r²SCAN ΔSCF on r²SCAN+rVV10 geometries predicts that a surface Zr atom (bonded to 6 O, and to O of the adsorbate; 1.1 Å below the adsorbate-free surface's top heavy atom) beside reacted SOCl2 (split into ClOS (on O and Zr) and Cl (on Zr)) on ZrO2(-111) (monoclinic, clean surface) (adsorbate coverage of 0.75 per nm²) (remark: its lab check passed, but had no case like this; its calibration, in a metal, may not carry over; other products may be lower; less sure for a transition metal in a compound) has a Zr 3d5/2 BE (vs. E_vac of the adsorbate-free surface, one-point calibration to experiment) of 186.93 eV.